Rb₂LiCoCl₆ (#164), (112̄0)-oriented surface, 10.3 Å slab; DFT-r2SCAN; theoretical band gap 1.35 eV
AlN (#187); GW (G0W0 from r2SCAN); theoretical band gap 3.47 eV [experimental value: AlN (hexagonal, P63mc): band gap 6.0 eV]
ZrPdAg (#194), (112̄0)-oriented surface, 9.4 Å slab; HSE12s; theoretical band gap 0.00 eV
Rh₂AgGa₂ (#127), (100)-oriented surface, 7.1 Å slab; DFT-r2SCAN; theoretical band gap 0.00 eV
Cs₂PtH₄ (#136), (100)-oriented surface, 12.2 Å slab; HSE12s; theoretical band gap 3.95 eV
HfRuSi (Pnma); OFR2; theoretical band gap 0.00 eV
PdNi₃In₆ (#156); BEEF-vdW; theoretical band gap 0.00 eV
SnSi₈C (#160), (112̄0)-oriented surface, 3.8 Å slab; HISS; theoretical band gap 1.25 eV
AgTeI (C2/m), (100) surface, 10.9 Å film; HISS+SOC; theoretical band gap 1.06 eV
Ta4MoCr (P4/mmm), (110) surface, 8.9 Å film; HSE03; theoretical band gap 0.00 eV
Ca₂AlCrF₁₀ (#2); GW (G0W0 from HSE06); theoretical band gap 8.48 eV
ordered Mg₀.₂Zn₀.₄Hg₀.₄S₀.₆Se₀.₄ (#5); revPBE0; theoretical band gap 2.43 eV